Computed values

Calculations on the reaction Al(CH2CHCH2)(C2H5)2* → Al(CH2CHCH2)(C2H5)* + C2H5* on Al-terminated Ni2Al3(10-11) with harmonic transition-state theory on RPBE//rev-vdW-DF2 (remark: the barrier may be too low, as DFT didn't follow the whole path) yield a decadic logarithm of the forward rate coefficient in s⁻¹ at 200 °C of 8.8, a decadic logarithm of the forward rate coefficient in s⁻¹ at 300 °C of 9.4, a decadic logarithm of the forward rate coefficient in s⁻¹ at 400 °C of 9.8, a log10 of the reverse rate constant in s⁻¹ at 300 °C, per site at unit coverages of 3.2 and a log10 of the reaction probability per incident gas molecule at 300 °C of -1.1.
Calculations on the reaction NH3* + I* → NH2* + HI* on the Si/Ti-terminated Ti5Si3(0001) surface with harmonic transition-state theory on rev-vdW-DF2 (remark: this method missed its lab check on barriers; the program warned about an electronic state; the saddle has no imaginary mode on a rigid slab; the barrier may be too low, as DFT didn't follow the whole path; a much lower path may exist) yield a lg(k_f/s⁻¹) at 200 °C, site-normalised, unit coverages of -11.8, a lg(k_f/s⁻¹) at 300 °C, site-normalised, unit coverages of -7.6, a lg(k_f/s⁻¹) at 400 °C, site-normalised, unit coverages of -4.6 and a log10 of the reverse rate constant in s⁻¹ at 300 °C, per site at unit coverages of 6.2.
Calculations on the reaction CH3CHCH2* → CH2CHCH2* + H* on Ir(211) precovered with 7.3 CO per nm² (1.09 nm² cell) with harmonic transition-state theory on r2SCAN+rVV10//rev-vdW-DF2 (remark: the same calculation in rev-vdW-DF2 missed its lab check on clean surfaces' barriers; the layer rearranges into a higher form than its reference, and a lower one may exist; the layer has a lower arrangement that the search missed; the barrier may be too high, as the path starts above the reactants' lowest state) yield a decadic logarithm of the forward rate coefficient in s⁻¹ at 200 °C of 9.8, a decadic logarithm of the forward rate coefficient in s⁻¹ at 300 °C of 10.2 and a decadic logarithm of the forward rate coefficient in s⁻¹ at 400 °C of 10.6.
Calculations on the reaction Ru(C2H5)Cp(CO)2* + O* → Ru(C2H4)Cp(CO)2* + OH* on Ru(0001) precovered with 7.5 O per nm² (1.59 nm² surface supercell) with harmonic transition-state theory on rev-vdW-DF2 (remark: this method missed its lab check on clean surfaces' barriers; an adsorbed state may be short-lived; may be too fast, as any rise to the separated fragments isn't counted) yield a lg(k_f/s⁻¹) at 200 °C, site-normalised, unit coverages of -5.1, a lg(k_f/s⁻¹) at 300 °C, site-normalised, unit coverages of -1.9 and a lg(k_f/s⁻¹) at 400 °C, site-normalised, unit coverages of 0.4.
Calculations on the splitting of surface-bound SiH3Cl into adsorbed SiH2Cl and one hydrogen adatom on the silicon-terminated (112) face of tetragonal MoSi2 precovered with 16.9 fluorine atoms per square nanometer (1.24 nm² surface supercell) with harmonic transition-state theory on RPBE//rev-vdW-DF2 (remark: the surface itself rearranges; the layer has a lower arrangement that the search missed; the layer rearranges into a higher form than its reference, and a lower one may exist; may include a further rebuilding of the surface; the reactant is unbound in this method, so this means little) yield a decadic logarithm of the forward rate coefficient in s⁻¹ at 200 °C of -15.3, a decadic logarithm of the forward rate coefficient in s⁻¹ at 300 °C of -10.7 and a decadic logarithm of the forward rate coefficient in s⁻¹ at 400 °C of -7.4.
With harmonic transition-state theory on rev-vdW-DF2, we obtain for the reaction Rh(cod)(Cp)* + H* → Rh(cod)* + CpH* on Rh(111) precovered with 10.2 H per nm² (1.57 nm² cell, cod: 1,5-cyclooctadiene) (remark: this method missed its lab check on clean surfaces' barriers; a lower path may have been missed; only an estimate, as no saddle converged; may be too fast, as any rise to the separated fragments isn't counted) a lg(k_f/s⁻¹) at 200 °C, site-normalised, unit coverages of 2.9, a lg(k_f/s⁻¹) at 300 °C, site-normalised, unit coverages of 4.6 and a lg(k_f/s⁻¹) at 400 °C, site-normalised, unit coverages of 5.8.
Calculations on the reaction SiH3N(CH3)2* → SiH2N(CH3)2* + H* on Si-terminated MnP-type RhSi(011) (axes b < a < c) precovered with 3.8 CH2CHCH2 per nm² (1.58 nm² surface supercell) with harmonic transition-state theory on RPBE//rev-vdW-DF2 (remark: the layer rearranges into a higher form than its reference, and a lower one may exist; an adsorbed state may be short-lived; it may split as it lands; the layer has a lower arrangement that the search missed; may be too fast, as any rise to the separated fragments isn't counted; the reactant is unbound in this method, so this means little) yield a decadic logarithm of the forward rate coefficient in s⁻¹ at 200 °C of 12.9, a decadic logarithm of the forward rate coefficient in s⁻¹ at 300 °C of 12.9 and a decadic logarithm of the forward rate coefficient in s⁻¹ at 400 °C of 12.9.
Calculations on AlH(CH3)2(ads) → Al(CH3)2(ads) + H(ads) on Al/Cu-terminated η2-CuAl(001) in the b < c < a axis setting with harmonic transition-state theory on rev-vdW-DF2 (remark: this method missed its lab check on barriers) yield a decadic logarithm of the forward rate coefficient in s⁻¹ at 200 °C of 6.6, a decadic logarithm of the forward rate coefficient in s⁻¹ at 300 °C of 7.8, a decadic logarithm of the forward rate coefficient in s⁻¹ at 400 °C of 8.6, a log10 of the reverse rate constant in s⁻¹ at 300 °C, per site at unit coverages of 9.3 and a log10 of the reaction probability per incident gas molecule at 300 °C of 0.0.
With harmonic transition-state theory on optB88-vdW//rev-vdW-DF2, we obtain for the reaction Ta((CH3)3CN)(HN(CH3)2)(N(CH3)2)(NH2)* → Ta((CH3)3CN)(N(CH3)2)(NH2)* + HN(CH3)2* on N-terminated ε-TaN(10-11) (remark: the same calculation in rev-vdW-DF2 missed its lab check on barriers) a decadic logarithm of the forward rate coefficient in s⁻¹ at 200 °C of 8.4, a decadic logarithm of the forward rate coefficient in s⁻¹ at 300 °C of 9.3, a decadic logarithm of the forward rate coefficient in s⁻¹ at 400 °C of 10.0 and a log10 of the reverse rate constant in s⁻¹ at 300 °C, per site at unit coverages of -3.7.
With harmonic transition-state theory on rev-vdW-DF2, we obtain for the dissociation step *CH2NN → *CH2 + *N2 on the (111) facet of Pt (remark: this method missed its lab check on barriers) a decadic logarithm of the forward rate coefficient in s⁻¹ at 200 °C of 9.4, a decadic logarithm of the forward rate coefficient in s⁻¹ at 300 °C of 10.2, a decadic logarithm of the forward rate coefficient in s⁻¹ at 400 °C of 10.8 and a log10 of the reverse rate constant in s⁻¹ at 300 °C, per site at unit coverages of 1.4.
With harmonic transition-state theory on r2SCAN+rVV10//rev-vdW-DF2, we obtain for WCl6* + BH2* → WCl5* + BH2Cl* on W(110) (remark: the same calculation in rev-vdW-DF2 missed its lab check on barriers; only an estimate, as no saddle converged; further bonds break past the saddle) a lg(k_f/s⁻¹) at 200 °C, site-normalised, unit coverages of 12.3, a lg(k_f/s⁻¹) at 300 °C, site-normalised, unit coverages of 12.3, a lg(k_f/s⁻¹) at 400 °C, site-normalised, unit coverages of 12.4 and a log10 of the reverse rate constant in s⁻¹ at 300 °C, per site at unit coverages of -13.4.
Calculations on the reaction Ru(chd)(CO)* → Ru(chd)* + CO* on Al/Ru-terminated RuAl(110) (chd: 1,3-cyclohexadiene) with harmonic transition-state theory on r2SCAN+rVV10//rev-vdW-DF2 (remark: the same calculation in rev-vdW-DF2 missed its lab check on barriers; the slab's lower magnetic state isn't used) yield a decadic logarithm of the forward rate coefficient in s⁻¹ at 200 °C of 8.7, a decadic logarithm of the forward rate coefficient in s⁻¹ at 300 °C of 9.6, a decadic logarithm of the forward rate coefficient in s⁻¹ at 400 °C of 10.2 and a log10 of the reverse rate constant in s⁻¹ at 300 °C, per site at unit coverages of 8.5.
With harmonic transition-state theory on RPBE//rev-vdW-DF2, we obtain for MoCl4* + Si* → MoCl3* + SiCl* at the Si-terminated (110) facet of Mo3Si with 8.9 Si per nm² already preadsorbed (1.35 nm² surface supercell) (remark: may be too fast, as any rise to the separated fragments isn't counted) a lg(k_f/s⁻¹) at 200 °C, site-normalised, unit coverages of 6.4, a lg(k_f/s⁻¹) at 300 °C, site-normalised, unit coverages of 7.6 and a lg(k_f/s⁻¹) at 400 °C, site-normalised, unit coverages of 8.4.
With harmonic transition-state theory on optB88-vdW//rev-vdW-DF2, we obtain for *MoCl5 → *MoCl4 + *Cl on Mo(321) predosed with boron to 16.2 atoms nm⁻² (1.11 nm² surface supercell) (remark: the same calculation in rev-vdW-DF2 missed its lab check on clean surfaces' barriers; it may split as it lands; the search may have missed a lower arrangement of the layer; may be too fast, as any rise to the separated fragments isn't counted) a decadic logarithm of the forward rate coefficient in s⁻¹ at 200 °C of 10.8, a decadic logarithm of the forward rate coefficient in s⁻¹ at 300 °C of 11.1 and a decadic logarithm of the forward rate coefficient in s⁻¹ at 400 °C of 11.4.
Calculations on the reaction Al(CH3CH(CH2)CH3)(Me-amd)* → Al(Me-amd)* + CH3CH(CH2)CH3* on Al-terminated NiAl(100) (Me-amd: N,N'-dimethylacetamidinate) with harmonic transition-state theory on optB88-vdW//rev-vdW-DF2 (remark: the same calculation in rev-vdW-DF2 missed its lab check on barriers) yield a decadic logarithm of the forward rate coefficient in s⁻¹ at 200 °C of -4.2, a decadic logarithm of the forward rate coefficient in s⁻¹ at 300 °C of -1.2, a decadic logarithm of the forward rate coefficient in s⁻¹ at 400 °C of 1.0 and a log10 of the reverse rate constant in s⁻¹ at 300 °C, per site at unit coverages of -1.7.
With harmonic transition-state theory on r2SCAN+rVV10//rev-vdW-DF2, we obtain for EtCp ligand loss, Al(CH3CH(CH2)CH3)2(EtCp)* → Al(CH3CH(CH2)CH3)2* + EtCp*, on the Al/Ir-terminated IrAl(110) surface (remark: the same calculation in rev-vdW-DF2 missed its lab check on barriers; an adsorbate's ring lies on the surface, and has nearly left its metal; no saddle was found on the path) a decadic logarithm of the forward rate coefficient in s⁻¹ at 200 °C of 6.1, a decadic logarithm of the forward rate coefficient in s⁻¹ at 300 °C of 7.7 and a decadic logarithm of the forward rate coefficient in s⁻¹ at 400 °C of 8.8.
Calculations on the dissociation step *NH2NH → *NH2 + *NH on the (111) facet of Ni with harmonic transition-state theory on rev-vdW-DF2 (remark: this method missed its lab check on barriers) yield a decadic logarithm of the forward rate coefficient in s⁻¹ at 200 °C of 7.6, a decadic logarithm of the forward rate coefficient in s⁻¹ at 300 °C of 8.7, a decadic logarithm of the forward rate coefficient in s⁻¹ at 400 °C of 9.4 and a log10 of the reverse rate constant in s⁻¹ at 300 °C, per site at unit coverages of -3.8.
Calculations on the conversion of Mo(NH2)Br4* and H* to Mo(NH2)Br3* and HBr* on the mixed Mo–N termination of β-Mo2N(001) with harmonic transition-state theory on r2SCAN+rVV10//rev-vdW-DF2 (remark: the same calculation in rev-vdW-DF2 missed its lab check on barriers; may include the slab's own magnetism; the path's real top is probably higher; only an estimate, as no saddle converged) yield a lg(k_f/s⁻¹) at 200 °C, site-normalised, unit coverages of -14.1, a lg(k_f/s⁻¹) at 300 °C, site-normalised, unit coverages of -9.1, a lg(k_f/s⁻¹) at 400 °C, site-normalised, unit coverages of -5.7 and a log10 of the reverse rate constant in s⁻¹ at 300 °C, per site at unit coverages of 1.9.
With harmonic transition-state theory on RPBE//rev-vdW-DF2, we obtain for the dissociation of SiH2Cl2* into SiH2Cl* and Cl* on the Si-terminated TaSi2(10-12) surface precovered with 11.8 Si atoms/nm² (1.53 nm² surface supercell) (remark: the reactant is unbound in this method, so this means little) a decadic logarithm of the forward rate coefficient in s⁻¹ at 200 °C of 3.3, a decadic logarithm of the forward rate coefficient in s⁻¹ at 300 °C of 4.8 and a decadic logarithm of the forward rate coefficient in s⁻¹ at 400 °C of 5.9.
Calculations on the reaction CH3CH(CH2)NC(CH3)NCH(CH3)CH3* → CH3CH(CH2)NC(CH2)NCH(CH3)CH3* + H* on Ni/Si-terminated NiSi(010) (axes b < a < c) with harmonic transition-state theory on rev-vdW-DF2 (remark: this method missed its lab check on barriers) yield a decadic logarithm of the forward rate coefficient in s⁻¹ at 200 °C of 6.7, a decadic logarithm of the forward rate coefficient in s⁻¹ at 300 °C of 7.8 and a decadic logarithm of the forward rate coefficient in s⁻¹ at 400 °C of 8.5.
Calculations on the splitting of surface-bound CH3CH2CH2CH2 into surface-bound CH3CH2CH2CH and one hydrogen adatom on the silicon/titanium-terminated (131) face of C54 TiSi2 (a-axis shortest, c-axis longest) with harmonic transition-state theory on optB88-vdW//rev-vdW-DF2 (remark: the same calculation in rev-vdW-DF2 missed its lab check on barriers) yield a decadic logarithm of the forward rate coefficient in s⁻¹ at 200 °C of 6.0, a decadic logarithm of the forward rate coefficient in s⁻¹ at 300 °C of 7.3, a decadic logarithm of the forward rate coefficient in s⁻¹ at 400 °C of 8.2 and a log10 of the reverse rate constant in s⁻¹ at 300 °C, per site at unit coverages of 5.9.
With harmonic transition-state theory on optB88-vdW//rev-vdW-DF2, we obtain for the reaction SiH3CH3* → SiH2CH3* + H* on Co/Si-terminated CoSi(100) precovered with 4.3 PF3 per nm² (1.17 nm² cell) (remark: the same calculation in rev-vdW-DF2 missed its lab check on clean surfaces' barriers) a decadic logarithm of the forward rate coefficient in s⁻¹ at 200 °C of 10.4, a decadic logarithm of the forward rate coefficient in s⁻¹ at 300 °C of 10.8, a decadic logarithm of the forward rate coefficient in s⁻¹ at 400 °C of 11.1, a log10 of the reverse rate constant in s⁻¹ at 300 °C, per site at unit coverages of 12.3 and a log10 of the reactive sticking probability at 300 °C, assuming no blocking by the layer of 0.0.
With harmonic transition-state theory on r2SCAN+rVV10//rev-vdW-DF2, we obtain for the reaction CoCp(CO)2* → Co(cyclo[CCHCHCHCH])(CO)2* + H* on Co/Si-terminated CoSi2(110) (remark: the same calculation in rev-vdW-DF2 missed its lab check on barriers; it probably has a faster way to split) a decadic logarithm of the forward rate coefficient in s⁻¹ at 200 °C of 4.2, a decadic logarithm of the forward rate coefficient in s⁻¹ at 300 °C of 5.8, a decadic logarithm of the forward rate coefficient in s⁻¹ at 400 °C of 7.0, a log10 of the reverse rate constant in s⁻¹ at 300 °C, per site at unit coverages of 0.5 and a log10 of the reaction probability per incident gas molecule at 300 °C of 0.0.
With harmonic transition-state theory on RPBE//rev-vdW-DF2, we obtain for the splitting of surface-bound NH2 into adsorbed NH and one hydrogen adatom on the silicon-terminated (112) face of tetragonal WSi2 precovered with 7.2 nitrogen atoms per square nanometer (1.24 nm² surface supercell) (remark: the surface itself rearranges) a decadic logarithm of the forward rate coefficient in s⁻¹ at 200 °C of -5.5, a decadic logarithm of the forward rate coefficient in s⁻¹ at 300 °C of -2.4, a decadic logarithm of the forward rate coefficient in s⁻¹ at 400 °C of -0.2 and a log10 of the reverse rate constant in s⁻¹ at 300 °C, per site at unit coverages of -0.5.